Calculated properties

| Crystal | Case | Theory | Remark | Ga 2p chemical shift in binding energy, referenced to the average of all Ga sites in the defect-free film [eV] |
|---|---|---|---|---|
| amorphous Ga2O3 | Ga atom (with a share of the trapped electrons; neighbours O at 1.90, 1.93, 2.08 and 2.19 Å; nearest metal Ga at 2.42 Å; 1.79 Å from the defect) at an O vacancy (charge 0; the missing O was bonded to 3 Ga; nearest metals Ga at 1.3 Å, Ga at 1.8 Å, Ga at 1.9 Å, Ga at 3.2 Å and Ga at 3.4 Å) | HSE06 ΔSCF on r²SCAN geometries | not checked against measurements; a learned potential made the glass; includes a lasting rearrangement of the glass | -0.18 |
| low-density non-crystalline InGaZnO4 (mass density 5.24 g/cm³) | Ga atom (neighbours O at 1.81, 1.83, 1.87 and 1.87 Å; nearest metal Ga at 3.04 Å), pristine structure from quench run 5 | HSE06 ΔSCF on r²SCAN geometries | not checked against measurements; a learned potential made the glass | 0.19 |